DFT (r2SCAN) run on F-terminated Si(100)-(2×1) (one F per dimer atom), one impact of a neutral 35 eV Ar atom, incident along the normal, aimed at a point 0.1 Å from the highest Si atom, on a line that passes 0.59 Å from F 1.5 Å above the top and 0.10 Å from Si at the top, slab at 0 K (remark: not checked against measurements; one trajectory, not a mean) finished: total-energy difference, final state (relaxed slab, departed species at rest) minus initial state (undisturbed slab, free projectile) = 3.33 eV
PBEsol on r2SCAN geometries run on uncovered (-111) face of HfO₂ in the monoclinic phase, one impact of a neutral 50 eV Ar atom, incident along the normal, on a line that passes 0.83 Å from O 1.0 Å below the top and 1.46 Å from Hf 1.5 Å below the top, slab at 0 K (remark: not checked against measurements; one trajectory, not a mean) finished: total-energy difference, final state (relaxed slab, departed species at rest) minus initial state (undisturbed slab, free projectile) = 0.96 eV